crystal  symmetry  system  functional  computed band gap [eV]
Nb₂SbO₇F  #65  -  HSE06 hybrid DFT  3.20
PtCoSr₂O₆  #87  (100) slab, 7.9 Å film  DFT-LDA  0.00
Ta₂Zr₄C₅  #12  (110) slab, 9.3 Å film  DFT-LDA  0.00
TaAgO₃  #127  (101) slab, 8.0 Å film  HSE06 hybrid DFT  3.68
AlCuPtTi  #216  -  DFT (PBEsol)  0.00
RuCoSrGe₂  #119  (100) slab, 4.1 Å film  r2SCAN meta-GGA  0.00
BaLuAuTe3  Cmcm  -  HSE06 hybrid DFT  1.11
Hg₂MgTe₃  #36  (100) slab, 20.6 Å film  HISS  1.80